Simulation summary

Calculations on an O atom (bonded to 3 In; to 3 In and 1 Zn without the defect; 3.92 Å from the defect) at an O vacancy holding two H (charge 0; as two H on metals; the missing O was bonded to 1 In, 1 Ga and 2 Zn; nearest metals Ga at 1.9 Å, Zn at 2.1 Å, Zn at 3.1 Å, In at 3.3 Å and In at 3.4 Å) in melt-quenched amorphous InGaZnO4 (quench rate 270 K/ps) with DFT-r2SCAN (remark: such values missed their lab check; a learned potential made the glass; includes a lasting rearrangement of the glass) yield a ¹⁷O quadrupolar coupling constant C_Q of 4.70 MHz and an asymmetry ηQ of the quadrupole coupling tensor of 0.83.